DFT results

orthorhombic As$_3$Ga$_4$N (space group Amm2, #38) by GFN1-xTB (tight binding) -> minimum optical phonon frequency ω$_{min}$ at the Γ point (imaginary modes negative) 44.11 cm⁻¹
orthorhombic Ga$_2$Se$_2$SrTe$_2$ (space group Cccm, #66) by PET-OMAD-S (machine-learned potential) -> minimum optical phonon frequency ω$_{min}$ at the Γ point (imaginary modes negative) 36.28 cm⁻¹
rhombohedral HgIn$_4$Sb$_4$Se (space group R3m, #160) by r²SCAN -> minimum optical phonon frequency ω$_{min}$ at the Γ point (imaginary modes negative) 18.25 cm⁻¹
orthorhombic GaMn (space group Cmcm, #63), strained +3.6% in shear between [100] and [010] by HSE06 -> minimum optical phonon frequency ω$_{min}$ at the Γ point (imaginary modes negative) 71.50 cm⁻¹
hexagonal HgO, biaxially strained by +4.5% in the (11$\bar{2}$0) plane by r²SCAN+D3(BJ) -> minimum optical phonon frequency ω$_{min}$ at the Γ point (imaginary modes negative) 32.12 cm⁻¹
tetragonal Ba$_2$O$_6$RuSr (space group I4/m, #87), biaxially strained by -1% in the (001) plane by r²SCAN (remark: not the ground state) -> minimum optical phonon frequency ω$_{min}$ at the Γ point (imaginary modes negative) 66.03 cm⁻¹
BeHg2Zn2S5 (space group R3m) by PET-MAD-S 1.6 (machine-learned potential) -> minimum optical phonon frequency ω$_{min}$ at the Γ point (imaginary modes negative) 20.22 cm⁻¹, mean κ$_{lat}$ (T = 300 K) 1.563 W m-1 K-1, basal-plane (⊥ c) lattice thermal conductivity at T = 300 K 2.025 W m-1 K-1, κ$_L$ along the c axis at 300 K 0.639 W m-1 K-1, lattice thermal conductivity (κ$_{xx}$ + κ$_{yy}$ + κ$_{zz}$)/3 at 300 K with one isotope per element 1.591 W m-1 K-1
tetragonal Al$_2$PtRh (space group I$\bar{4}$m2, #119) by SevenNet-l3i5 (machine-learned potential) -> minimum optical phonon frequency ω$_{min}$ at the Γ point (imaginary modes negative) 91.55 cm⁻¹
orthorhombic Al$_2$NP (space group Pmc2$_1$, #26), pressurized to 12 GPa by PBEsol -> minimum optical phonon frequency ω$_{min}$ at the Γ point (imaginary modes negative) 107.9 cm⁻¹, mean κ$_{lat}$ (T = 300 K) 45.77 W m-1 K-1, lattice thermal conductivity (κ$_{xx}$ + κ$_{yy}$ + κ$_{zz}$)/3 at 300 K with one isotope per element 45.77 W m-1 K-1
cubic AlCa$_2$O$_6$Ta (space group Fm$\bar{3}$m, #225) by r²SCAN+D3(BJ) -> minimum optical phonon frequency ω$_{min}$ at the Γ point (imaginary modes negative) -199.9 cm⁻¹, ⟨ε$_∞$⟩ 4.026, static refractive index n(0) averaged over directions 2.006, optical birefringence (extraordinary minus ordinary) 0.000
orthorhombic N$_2$OTi$_2$ (space group Cmc2$_1$, #36) by r²SCAN -> minimum optical phonon frequency ω$_{min}$ at the Γ point (imaginary modes negative) 116.0 cm⁻¹, mean κ$_{lat}$ (T = 300 K) 11.02 W m-1 K-1, lattice thermal conductivity (κ$_{xx}$ + κ$_{yy}$ + κ$_{zz}$)/3 at 300 K with one isotope per element 11.09 W m-1 K-1
Na2YKI5Br (space group P1), on the lattice of Na2YAgI5Br by HSE06 -> minimum optical phonon frequency ω$_{min}$ at the Γ point (imaginary modes negative) 32.87 cm⁻¹